Computed values

r2SCAN+rVV10 run on P42/nmc tetragonal modification of HfO₂, clamped to the polar phase's (101) plane at 0% biaxial strain, in its own lowest orientation (remark: not checked against measurements) finished: shortest edge of the pseudocubic cell = 5.019 Å, middle edge of the pseudocubic cell = 5.054 Å, longest edge of the pseudocubic cell = 5.185 Å
r2SCAN+rVV10 run on nonpolar orthorhombic Pbcn polymorph of HfO₂ at an Ce cation fraction of 12.5%, stress-free, one quasi-random Hf28Ce4O64 cell finished: shortest edge of the pseudocubic cell = 4.997 Å, middle edge of the pseudocubic cell = 5.219 Å, longest edge of the pseudocubic cell = 5.653 Å
GGA-PBEsol run on monoclinic (P21/c) ZrO2 with Be on 9.38% of the cation sites and compensating vacancies on 4.69% of the O sites, stress-free, one quasi-random Zr29Be3O61 cell (remark: not checked against measurements) finished: shortest edge of the pseudocubic cell = 5.132 Å, middle edge of the pseudocubic cell = 5.178 Å, longest edge of the pseudocubic cell = 5.305 Å
r²SCAN run on monoclinic (P21/c) ZrO2 with Al on 12.5% of the cation sites, Si on 6.25% of the cation sites and compensating vacancies on 3.12% of the O sites, stress-free, one quasi-random Zr26Al4Si2O62 cell (remark: not checked against measurements) finished: shortest edge of the pseudocubic cell = 5.100 Å, middle edge of the pseudocubic cell = 5.104 Å, longest edge of the pseudocubic cell = 5.355 Å